Calculated properties

[MACE-MPA-0 (machine-learned potential)] Nb2 S5 (Pmm2, #25): formation energy = -0.56 eV/atom